Computed values

Calculations on Sc2Au2Cd3 in C2/m with PBEsol (remark: doubtful: it relaxed to a cell whose proportions differ from the given one's by over 8%) yield a theoretical band gap of 0.00 eV.
Calculations on orthorhombic Zn3SeTe2 in C222 (+0.75% biaxial strain in the (001) plane) with r2SCAN yield a volume per atom of 24.3 Å³ per atom.
With r2SCAN, we obtain for orthorhombic BaSrAg2AsSb in Imm2 a volume per atom of 28.4 Å³ per atom.
Calculations on V3Mo4 in I4/mmm (+1.5% biaxial strain in the (110) plane) with PBEsol yield a theoretical band gap of 0.00 eV.
Calculations on hexagonal CaIrO3 in P6_322 (at 2 GPa) with PBEsol yield an electronic density of states near the Fermi level (within about 0.2 eV) of 0.537 states/eV per atom.
With LDA, we obtain for orthorhombic Mg2Pb2S3Se in Cmm2 a volume per atom of 28.0 Å³ per atom.
Calculations on orthorhombic TaCoSi in Cmcm with PBEsol yield a wavenumber of the lowest-lying optical phonon at the Brillouin zone centre (negative if imaginary) of 115.5 cm^-1.
Calculations on cubic Lu3InC in Pm-3m (+1.6% biaxial strain in the (110) plane) with r2SCAN yield an electronic density of states near the Fermi level (within about 0.2 eV) of 0.098 states/eV per atom and a mean in-plane stress σ∥ (positive = tensile) of 3.437 GPa.